When B4 magnesium selenide is calculated with WC (remark: doubtful: it includes the strain energy of another functional's geometry), the relative energy E_rel vs. the NiAs-type polymorph is 35.14 meV per atom.